DFT results

When triclinic In4GaBAs6 (#1) is calculated with r2SCAN meta-GGA, the lattice parameter a is 4.095 angstrom, the unit-cell parameter b is 8.175 angstrom and the c-axis lattice parameter is 9.343 angstrom.

When SrCr2P2 (I4/mmm) is calculated with DFT (PBEsol), the lattice parameter a is 3.710 angstrom and the c-axis lattice parameter is 12.40 angstrom.